Simulation summary

an O vacancy with added 2 H near the interface of Hf0.5Zr0.5O2/SiO2 on Si(001), 0.1 Å into the amorphous SiO2 from interface 2, the first interface of SiO2 with Hf0.5Zr0.5O2 by DFT-r2SCAN (remark: one site in one model; this method missed its lab check) -> Si-H bond length, charge state 0 1.490 angstrom, harmonic Si–H stretching wavenumber in charge state 0 2142 1/cm, anharmonic silicon-hydrogen stretching wavenumber, charge 0 2069 1/cm, harmonic ν̃(Si–D) for defect charge 0 1541 1/cm, anharmonic Si-D stretch wavenumber at charge state 0 1503 1/cm